Simulation summary

Cu1 La2 N4 Ta1 (P4/mmm, #123)
functional: r²SCAN
magnetic moment: 0.00 μB per atom

Cu4 Li2 Na2 S5 (R-3m, #166)
functional: r2SCAN+rVV10
magnetic moment: 0.00 μB per atom

Ge1 Hg2 S2 Se2 (P2_1, #4)
functional: r²SCAN
magnetic moment: 0.00 μB per atom

Ba4 Hf3 O12 Po1 (R-3, #148)
functional: HSE06
magnetic moment: 0.00 μB per atom

H3 Li1 Mn2 O6 (Cm, #8)
functional: r2SCAN+rVV10
magnetic moment: 0.00 μB per atom

Ca1 Cu2 O4 Sr1 (P4/mmm, #123)
functional: vdW-DF-cx
magnetic moment: 0.00 μB per atom

Li1 Os1 Sc2 (Fm-3m, #225)
functional: r²SCAN
magnetic moment: 0.00 μB per atom

Hg1 K2 Te2 (Ibam, #72)
functional: r2SCAN+rVV10
magnetic moment: 0.00 μB per atom

ilmenite CdTiO3 (R-3)
functional: r2SCAN+rVV10
magnetic moment: 0.00 μB per atom

Li4 Ni3 Zn3 (R-3m, #166)
functional: r²SCAN
magnetic moment: 0.00 μB per atom

As1 Cl3 Ge2 Se1 (Pm, #6)
functional: r²SCAN
magnetic moment: 0.00 μB per atom

N1 Sb1 Sc3 (Pm-3m, #221)
functional: r²SCAN
magnetic moment: 0.00 μB per atom

Sb2 Sn2 Te5 (R-3m, #166)
functional: r2SCAN+rVV10
magnetic moment: 0.00 μB per atom

beta-SnWO4
functional: r²SCAN
magnetic moment: 0.00 μB per atom

RaB2S4 (I422)
functional: r²SCAN
magnetic moment: 0.00 μB per atom

Li1 Sb1 (P4/mmm, #123)
functional: r2SCAN+rVV10
magnetic moment: 0.00 μB per atom

Sb2 Sn1 Te4 (R-3m, #166)
functional: r2SCAN+rVV10
magnetic moment: 0.00 μB per atom

RbTeSe (Cm)
functional: r2SCAN+rVV10
magnetic moment: 0.00 μB per atom

K1 Te1 (P6_3/mmc, #194)
functional: r²SCAN
magnetic moment: 0.00 μB per atom

LiAuS (Cmme)
functional: vdW-DF-cx
magnetic moment: 0.00 μB per atom

C1 Li2 Ni1 (P6/mmm, #191)
functional: r2SCAN+rVV10
magnetic moment: 0.00 μB per atom

Ni3Bi5S2 (P-3m1)
functional: r²SCAN
magnetic moment: 0.00 μB per atom

Ca1 F1 H3 Y1 (R3m, #160)
functional: r²SCAN
magnetic moment: 0.08 μB per atom

Ca1 Li2 O4 Ti1 (P3_121, #152)
functional: r²SCAN
magnetic moment: 0.00 μB per atom

Li1 Nb3 O8 (P31m, #157)
functional: HSE06
magnetic moment: 0.00 μB per atom

K1 S1 Se1 (I-42d, #122)
functional: r2SCAN+rVV10
magnetic moment: 0.00 μB per atom

LaCuGa3 (I4mm)
functional: r²SCAN
magnetic moment: 0.00 μB per atom

ordered Cs0.5Rb0.5Cl (Pmma, #51)
functional: r2SCAN+rVV10
magnetic moment: 0.00 μB per atom

Sr4Zr3(CN2)10 (Pc)
functional: r²SCAN
magnetic moment: 0.00 μB per atom

Ge2 S3 (C2/c, #15)
functional: r2SCAN+rVV10
magnetic moment: 0.00 μB per atom

PbBrCl3 (P21/m)
functional: r2SCAN+rVV10
magnetic moment: 0.00 μB per atom

Br1 Cl1 Hg1 (Cmc2_1, #36)
functional: r2SCAN+rVV10
magnetic moment: 0.00 μB per atom